First-principles data

the reaction Ru(CO)5* → Ru(CO)4* + CO* on Ru(0001) precovered with 7.5 NH per nm², 1.59 nm² cell by harmonic transition-state theory on rev-vdW-DF2 (remark: this method missed its lab check on clean surfaces' barriers; a ligand is bound by another atom than usual; an adsorbed state may be short-lived; it may split as it lands; the layer has a lower arrangement that the search missed; may be too fast, as any rise to the separated fragments isn't counted) → 200 °C forward rate constant, log10(k/s⁻¹) 12.1, 300 °C forward rate constant, log10(k/s⁻¹) 12.2, 400 °C forward rate constant, log10(k/s⁻¹) 12.3
reaction MoHCp(CO)3* + H* → MoH(CO)3* + CpH* on Mo(110) precovered with 11.4 H per nm², 1.75 nm² cell by harmonic transition-state theory on rev-vdW-DF2 (remark: this method missed its lab check on clean surfaces' barriers; it may split as it lands; the barrier may be far too high, as the path may not begin at the reactant's lowest pose; the path's real top is probably higher; only an estimate, as no saddle converged; may be too fast, as any rise to the separated fragments isn't counted) → log10(kf/s⁻¹) at 200 °C, per site at unit coverages -30.6, log10(kf/s⁻¹) at 300 °C, per site at unit coverages -22.7, log10(kf/s⁻¹) at 400 °C, per site at unit coverages -17.2
TiSi2(111) surface reaction TiBr4* → TiBr3* + Br* (C54 structure, Si-terminated slab, 17.6 at./nm² of preadsorbed H), 1.36 nm² cell by harmonic transition-state theory on RPBE//rev-vdW-DF2 (remark: the surface itself rearranges; an adsorbed state may be short-lived; the layer has a lower arrangement that the search missed; the search may have missed a lower arrangement of the layer; may include a further rebuilding of the surface; may be too fast, as any rise to the separated fragments isn't counted; the reactant is unbound in this method, so this means little) → 200 °C forward rate constant, log10(k/s⁻¹) 1.0, 300 °C forward rate constant, log10(k/s⁻¹) 3.0, 400 °C forward rate constant, log10(k/s⁻¹) 4.4
H2* → 2 H* on the Al-terminated (100) surface of NiAl by harmonic transition-state theory on RPBE//rev-vdW-DF2 → 200 °C forward rate constant, log10(k/s⁻¹) 6.9, 300 °C forward rate constant, log10(k/s⁻¹) 7.4, 400 °C forward rate constant, log10(k/s⁻¹) 7.7, log10 of the reverse rate constant in s⁻¹ at 300 °C, per site at unit coverages 3.3, log₁₀ of the surface reaction probability per collision from the gas phase at 300 °C -4.1
nitrogen loss from adsorbed CH3NC(CH3)N (CH3NC(CH3)N* → CH3CNCH3* + N*) on the Ni/Si-terminated NiSi(010) slab with bulk axes b < a < c by harmonic transition-state theory on RPBE//rev-vdW-DF2 → 200 °C forward rate constant, log10(k/s⁻¹) 0.7, 300 °C forward rate constant, log10(k/s⁻¹) 2.7, 400 °C forward rate constant, log10(k/s⁻¹) 4.2, log10 of the reverse rate constant in s⁻¹ at 300 °C, per site at unit coverages -0.8
bond scission in adsorbed HfNF2 yielding HfF2* + N* on the Hf/N termination of HfN(100) by harmonic transition-state theory on rev-vdW-DF2 (remark: this method missed its lab check on barriers; the saddle has no imaginary mode on a rigid slab; a much lower path may exist) → 200 °C forward rate constant, log10(k/s⁻¹) -17.3, 300 °C forward rate constant, log10(k/s⁻¹) -11.9, 400 °C forward rate constant, log10(k/s⁻¹) -8.2, log10 of the reverse rate constant in s⁻¹ at 300 °C, per site at unit coverages 7.6
CHCHCCC* → C2H2* + CCC* on Co/Si-terminated CoSi2(110) by harmonic transition-state theory on optB88-vdW//rev-vdW-DF2 (remark: the same calculation in rev-vdW-DF2 missed its lab check on barriers; a much lower path may exist) → 200 °C forward rate constant, log10(k/s⁻¹) -8.1, 300 °C forward rate constant, log10(k/s⁻¹) -4.4, 400 °C forward rate constant, log10(k/s⁻¹) -1.7, log10 of the reverse rate constant in s⁻¹ at 300 °C, per site at unit coverages 4.6
CHCHCCHCHCHCCH(a) → CHCHCCHCHCHCC(a) + H(a) on the Rh(100) facet by harmonic transition-state theory on RPBE//rev-vdW-DF2 → 200 °C forward rate constant, log10(k/s⁻¹) 4.8, 300 °C forward rate constant, log10(k/s⁻¹) 6.3, 400 °C forward rate constant, log10(k/s⁻¹) 7.3, log10 of the reverse rate constant in s⁻¹ at 300 °C, per site at unit coverages 7.4